First-principles data

crystal & space group & system & functional & remark & result \\
\hline
β-Ga2O3 & C2/m & interstitial N, net spin 1 μB at charge +2 and 2 μB at charge +1, in a metastable form at charge +2 & HSE06 + one-dimensional multiphonon theory & other routes probably dominate; depends on where the coupling is taken; such values missed their lab check badly, and real capture can be far faster & direct multiphonon capture cross-section at 300 K (electron capture at charge +2) 5.4e-17 cm²; direct multiphonon capture cross-section at 150 K (electron capture at charge +2) 2e-17 cm²; direct multiphonon capture cross-section at 450 K (electron capture at charge +2) 1.4e-16 cm²; direct multiphonon capture coefficient at 300 K (electron capture at charge +2) 1.2e-09 cm³/s; activation energy of the capture cross-section near 300 K (electron capture at charge +2) 0.05 eV \\
amorphous In-Zn oxide (In:Zn = 1:1) & - & Zn atom (neighbours O at 1.95, 2.00, 2.01 and 2.05 Å; nearest metal In at 3.00 Å), defect-free, quenched sample 2 & LAK ΔSCF on r2SCAN geometries & not checked against measurements; a learned potential made the glass & core-level Zn 2p binding-energy shift (relative to its element's mean in the defect-free film) 0.33 eV \\